{"formula": "AlRu2O6", "sg": "P321", "xc": "DFT (r2SCAN)", "elastic constant (C11) [GPa]": 439, "elastic constant (C12) [GPa]": 164, "elastic constant (C13) [GPa]": 187, "elastic constant (C33) [GPa]": 299, "elastic constant (C44) [GPa]": 176, "elastic constant (C14) [GPa]": -1.6}
{"formula": "C5H15NO6P2", "sg": "P-1", "xc": "r2SCAN+rVV10", "elastic constant (C24) [GPa]": 1.5, "elastic constant (C25) [GPa]": -4.9, "elastic constant (C26) [GPa]": 0.3, "elastic constant (C34) [GPa]": 7.6, "elastic constant (C35) [GPa]": -2.2, "elastic constant (C36) [GPa]": 0.6}
{"formula": "HfFeSn", "sg": "P-62m", "xc": "DFT (r2SCAN)", "elastic constant (C11) [GPa]": 213, "elastic constant (C12) [GPa]": 92.4, "elastic constant (C13) [GPa]": 87.1, "elastic constant (C33) [GPa]": 166, "elastic constant (C44) [GPa]": 91.2}
{"formula": "Na2ZnGeO4", "sg": "Pc", "xc": "DFT (r2SCAN)", "elastic constant (C44) [GPa]": 42.5, "elastic constant (C55) [GPa]": 42.2, "elastic constant (C66) [GPa]": 21.9, "elastic constant (C15) [GPa]": -0.8, "elastic constant (C25) [GPa]": -1.3, "elastic constant (C35) [GPa]": 1.3}
{"formula": "Y3RuI3", "sg": "P2_1/m", "xc": "r2SCAN+rVV10", "elastic constant (C46) [GPa]": -1.1}
{"formula": "C12H12CdN10O2", "sg": "P2_1/c", "xc": "r2SCAN+rVV10", "elastic constant (C44) [GPa]": 9.2, "elastic constant (C55) [GPa]": 17.4, "elastic constant (C66) [GPa]": 15.6, "elastic constant (C15) [GPa]": -3.3, "elastic constant (C25) [GPa]": 3.2, "elastic constant (C35) [GPa]": -5.7}
{"formula": "LaSi2P6", "sg": "Cmc2_1", "xc": "DFT (r2SCAN)", "elastic constant (C11) [GPa]": 166, "elastic constant (C12) [GPa]": 30.9, "elastic constant (C13) [GPa]": 32.9, "elastic constant (C22) [GPa]": 125, "elastic constant (C23) [GPa]": 35.2, "elastic constant (C33) [GPa]": 107}
{"formula": "ordered Hf0.5Ti0.5CoSb", "sg": "Pm", "xc": "DFT (r2SCAN)", "elastic constant (C46) [GPa]": -0.2}
{"formula": "LaYAsSe", "sg": "R3m", "xc": "r2SCAN+rVV10", "elastic constant (C11) [GPa]": 137, "elastic constant (C12) [GPa]": 39.8, "elastic constant (C13) [GPa]": 58.2, "elastic constant (C33) [GPa]": 117, "elastic constant (C44) [GPa]": 65.7, "elastic constant (C14) [GPa]": 24.3}
{"formula": "La2Pd2Si", "sg": "Immm", "xc": "DFT (r2SCAN)", "elastic constant (C44) [GPa]": 16.6, "elastic constant (C55) [GPa]": 23.1, "elastic constant (C66) [GPa]": 36.5}
{"formula": "SrGaTaO5", "sg": "C2/c", "xc": "DFT (r2SCAN)", "elastic constant (C46) [GPa]": 27.8}
{"formula": "C6H6As2Cl4N2", "sg": "P-1", "xc": "r2SCAN+rVV10", "elastic constant (C24) [GPa]": 4.3, "elastic constant (C25) [GPa]": -0.9, "elastic constant (C26) [GPa]": -1.5, "elastic constant (C34) [GPa]": 0.3, "elastic constant (C35) [GPa]": 1.4, "elastic constant (C36) [GPa]": 1.4}
{"formula": "ErCuGe", "sg": "P63mc", "xc": "DFT (r2SCAN)", "elastic constant (C11) [GPa]": 208, "elastic constant (C12) [GPa]": 70.4, "elastic constant (C13) [GPa]": 68.6, "elastic constant (C33) [GPa]": 113, "elastic constant (C44) [GPa]": 79.6}
{"formula": "Na6Cu9(PO4)8", "sg": "P-1", "xc": "DFT (r2SCAN)", "elastic constant (C44) [GPa]": 34.1, "elastic constant (C55) [GPa]": 42.7, "elastic constant (C66) [GPa]": 36.4, "elastic constant (C14) [GPa]": -5.1, "elastic constant (C15) [GPa]": 3.5, "elastic constant (C16) [GPa]": 14.5}
{"formula": "Sc2RuZnC", "sg": "P4/mmm", "xc": "DFT (r2SCAN)", "elastic constant (C11) [GPa]": 266, "elastic constant (C12) [GPa]": 24.7, "elastic constant (C13) [GPa]": 66.0, "elastic constant (C33) [GPa]": 455, "elastic constant (C44) [GPa]": 64.4, "elastic constant (C66) [GPa]": 45.8}
{"formula": "TiNb4Ir5", "sg": "P4/mmm", "xc": "DFT (r2SCAN)", "elastic constant (C11) [GPa]": 447, "elastic constant (C12) [GPa]": 141, "elastic constant (C13) [GPa]": 203, "elastic constant (C33) [GPa]": 445, "elastic constant (C44) [GPa]": 124, "elastic constant (C66) [GPa]": 57.8}
{"formula": "Na3BN2", "sg": "P2_1/c", "xc": "DFT (r2SCAN)", "elastic constant (C46) [GPa]": 4.9}
{"formula": "LaY5Se6", "sg": "C2/m", "xc": "DFT (r2SCAN)", "elastic constant (C46) [GPa]": 33.9}
{"formula": "La3Zn8Al3", "sg": "Immm", "xc": "DFT (r2SCAN)", "elastic constant (C11) [GPa]": 145, "elastic constant (C12) [GPa]": 59.1, "elastic constant (C13) [GPa]": 28.5, "elastic constant (C22) [GPa]": 95.8, "elastic constant (C23) [GPa]": 60.6, "elastic constant (C33) [GPa]": 121}
{"formula": "CaNiTi2O6", "sg": "C2/c", "xc": "r2SCAN+U", "elastic constant (C44) [GPa]": 42.7, "elastic constant (C55) [GPa]": 58.4, "elastic constant (C66) [GPa]": 45.9, "elastic constant (C15) [GPa]": 22.6, "elastic constant (C25) [GPa]": 1.3, "elastic constant (C35) [GPa]": -3.5}
{"formula": "Sc6FeGe2", "sg": "P-62m", "xc": "DFT (r2SCAN)", "elastic constant (C11) [GPa]": 147, "elastic constant (C12) [GPa]": 41.9, "elastic constant (C13) [GPa]": 57.2, "elastic constant (C33) [GPa]": 111, "elastic constant (C44) [GPa]": 65.7}
{"formula": "Ba2TmInSe5", "sg": "Cmc2_1", "xc": "r2SCAN+rVV10", "elastic constant (C44) [GPa]": 20.7, "elastic constant (C55) [GPa]": 34.1, "elastic constant (C66) [GPa]": 26.2}
{"formula": "C8H16Cl2S2Se", "sg": "C2/c", "xc": "r2SCAN+rVV10", "elastic constant (C11) [GPa]": 24.2, "elastic constant (C12) [GPa]": 4.6, "elastic constant (C13) [GPa]": 8.3, "elastic constant (C22) [GPa]": 30.5, "elastic constant (C23) [GPa]": 8.9, "elastic constant (C33) [GPa]": 26.3}
{"formula": "β-Zn3(PO4)2", "sg": "P2_1/c", "xc": "DFT (r2SCAN)", "elastic constant (C44) [GPa]": 53.2, "elastic constant (C55) [GPa]": 31.4, "elastic constant (C66) [GPa]": 35.7, "elastic constant (C15) [GPa]": 13.6, "elastic constant (C25) [GPa]": -4.3, "elastic constant (C35) [GPa]": -9.3}